DFT results

[rSCAN] Cd3HgSb4As2P2 (Cm): computed band gap = 0.00 eV
[TM] tetragonal PbAl4Ni (P4/mmm): density of states within about 0.2 eV of the Fermi level = 0.449 states/eV per atom
[DFT-HSE06] ScRhPd2 (P4/mmm): computed band gap = 0.00 eV
[HISS] cubic NiCo3 (Pm-3m), at a pressure of 4.5 GPa: lowest optical phonon at the zone centre (negative if imaginary) = 206.8 cm⁻¹
[PET-MAD-S 1.6+D3(BJ) (machine-learned potential)] tetragonal Al2CuAgSe4 (I-42m): lowest optical phonon at the zone centre (negative if imaginary) = 55.97 cm⁻¹
[DFT-PBEsol] orthorhombic Cd3HgSe2Te2 (Amm2): lowest optical phonon at the zone centre (negative if imaginary) = 22.38 cm⁻¹, mean lattice thermal conductivity at 300 K = 1.758 W/(m K), mean lattice thermal conductivity at 300 K with a single isotope of each element = 1.769 W/(m K)
[PBEsol+DMFT] Mn3Mo (Immm), -2.4% biaxial strain in the (001) plane, other dimensions held: largest lasting moment of a d shell in the paramagnet = 1.186 μB, largest instantaneous moment of a d shell = 2.268 μB, mass enhancement of the quasiparticles = 2.248
[r2SCAN+D3(BJ)-ATM] trigonal SnHf2S4Se2 (P-3m1), under +5.4% shear between [0001] and [1-100]: energy relative to the unstrained cell = 1.348 meV/atom, shear stress = 0.301 GPa